r2SCAN+rVV10 run on slab model of the orthorhombic Pca21 Hf0.5Zr0.5O2 (011) surface (free-standing, 8 cation layers), polar axis c, Hf and Zr in alternate planes, at -3% biaxial strain, with 1 × (OH⁻ added on the positive face and H⁺ added on the negative face) per 35 Å² cell (remark: not checked against measurements; rough, as the bare film leaves this phase) finished: E_ads per charge pair put on the faces of the bare film by taking up H2O (negative if favourable) = -0.891 eV